First-principles data

Crystal & Symmetry & System & Theory & Remark & Result & measured \\
\hline
orthorhombic Ga$_{3}$PAs$_{2}$ & Imm2 & at the lattice parameters of In$_{3}$PAs$_{2}$ & PET-MAD-S 1.6 (machine-learned potential) & - & K$_{0}$ 25 GPa & - \\
orthorhombic Fe$_{2}$Pt$_{3}$Ni$_{3}$ & Cmmm & at a pressure of 20 GPa & WC & - & DOS near E$_{F}$ (about ±0.2 eV) 0.834 states/eV per atom; spin polarisation of the electronic states near the Fermi level -51.97 %; max. atomic spin moment m$_{s}$ 2.938 μB & - \\
hexagonal NbAl$_{5}$ & P6$_{3}$22 & - & optB88-vdW & - & V/N 17 Å^3/atom & - \\
α-gallium(III) oxide & R$\bar{3}$c & (0001)-plane biaxial strain: -2% & PBEsol & - & calculated energy gap 2.9 eV & unstrained Ga2O3 (α, corundum, R-3c): band gap 5.1 eV \\
hexagonal ordered VS$_{1.5}$Se$_{0.5}$ & P$\bar{6}$m2 & - & r2SCAN+rVV10 & - & net magnetic moment μ 0.3 Bohr magnetons per atom & - \\
ZrSSe & P3m1 & +2.4% uniaxial strain along [11-20], other dimensions held & GFN1-xTB (tight binding) & doubtful: it relaxed to a cell whose proportions differ from the given one's by over 8% & strain energy 3.589 meV per atom; uniaxial stress σ (positive in tension) 2.061 GPa & - \\
trigonal TiCuAl & P3m1 & - & PBE & - & ΔE$_{f}$ -0.1 eV atom⁻¹ & - \\
hexagonal tantalum carbide & P$\bar{6}$m2 & at the lattice parameters of MoC & PBE & - & Debye temperature Θ$_{D}$ from the average sound velocity 524.7 K & unstrained TaC (phase not stated): Debye temperature 489 K (powder, 7 to 273 K, bulk particles about 300 nm in size, X-ray diffraction) \\